DFT results

Compound; Space group; System; Method; Remark; Result
NbW2S3Te3; Cm; +2.4% biaxial strain parallel to (100), zero out-of-plane strain; r²SCAN+D3(BJ); -; "D(E) averaged from about 0.2 eV below to about 0.2 eV above E_F 0.333 states/eV per atom; ΔE vs. the undeformed cell 11.05 meV per atom; direction-averaged in-plane stress σ_ip (positive for tension) 3.156 GPa"
IrCuAl2; Cmme; uniaxial strain ε = -0.8% along [010]; HSEsol; -; "D(E) averaged from about 0.2 eV below to about 0.2 eV above E_F 0.050 states/eV per atom; ΔE vs. the undeformed cell 0.883 meV per atom; uniaxial normal stress (compression negative) -2.682 GPa"
Hf5S4; I4/m; -; DFT-PBEsol; doubtful; D(E) averaged from about 0.2 eV below to about 0.2 eV above E_F 0.475 states/eV per atom
TiMoPdSi3; Amm2; in the unit cell of TiMoNiSi3; OFR2; -; D(E) averaged from about 0.2 eV below to about 0.2 eV above E_F 0.669 states/eV per atom